melt-quenched amorphous InGaZnO4 (quench rate 3 K/ps), O atom (bonded to 2 In and 2 Ga; 3.98 Å from the defect) at interstitial H (charge -1; as a hydroxyl; nearest metals Ga at 2.4 Å, Ga at 2.4 Å, Zn at 2.5 Å, In at 3.1 Å and In at 3.2 Å); LAK on r2SCAN geometries (remark: such values missed their lab check; a learned potential made the glass; metals trap two of the electrons, and in HSE06 such forms are almost never as stable as charge +1; includes a lasting rearrangement of the glass); C_Q(¹⁷O): -2.13 MHz